| formula | method | minimum adsorbate–surface C–Pt distance [angstrom] | intra-adsorbate C–H bond length [angstrom] | longest carbon-carbon bond length in the adsorbate [angstrom] |
|---|---|---|---|---|
| CHCHCCH on Pt(111) | rev-vdW-DF2 | 1.97 | 1.10 | 1.45 |